First-principles data

reaction between surface-bound ZnCl and H that leaves Zn and HCl adsorbed on the (0001) plane of ruthenium by harmonic transition-state theory on RPBE//rev-vdW-DF2 => log10 of the forward reaction rate per site in s⁻¹ at unit coverages and 200 °C -4.2, log10 of the forward reaction rate per site in s⁻¹ at unit coverages and 300 °C -1.0, log10 of the forward reaction rate per site in s⁻¹ at unit coverages and 400 °C 1.4, 300 °C reverse rate constant per site at unit coverages, log10(k/s⁻¹) 13.1
*CH₃CCHC(CH₃)O + *O → *CH₃CCHC(CH₂)O + *OH on Mo(110) by harmonic transition-state theory on RPBE//rev-vdW-DF2 => log10 of the forward reaction rate per site in s⁻¹ at unit coverages and 200 °C -2.8, log10 of the forward reaction rate per site in s⁻¹ at unit coverages and 300 °C -0.1, log10 of the forward reaction rate per site in s⁻¹ at unit coverages and 400 °C 1.8, 300 °C reverse rate constant per site at unit coverages, log10(k/s⁻¹) 6.7